{"compound": "CH₃CH(CH₃)OH* → CH₃CH(CH₂)OH* + H* on Ru(0001) precovered with 4.9 C₂H₅/nm²", "system": "1.02 nm² surface supercell", "method": "r2SCAN+rVV10//rev-vdW-DF2", "remark": "the same calculation in rev-vdW-DF2 missed its lab check on clean surfaces' barriers; the layer has a lower arrangement that the search missed; the search may have missed a lower arrangement of the layer; any barrier to entering the layer is left out", "energy of the transition state relative to the gas-phase reactant [eV]": 0.07}
{"compound": "reaction Mo(CH2CHCH2)Cp(CO)2* → MoCp(CO)2* + CH2CHCH2* on Mo(321) precovered with 10.8 NH per nm²", "system": "1.67 nm² surface supercell", "method": "r2SCAN+rVV10//rev-vdW-DF2", "remark": "the same calculation in rev-vdW-DF2 missed its lab check on clean surfaces' barriers; only an estimate, as no saddle converged", "energy of the transition state relative to the gas-phase reactant [eV]": 0.43}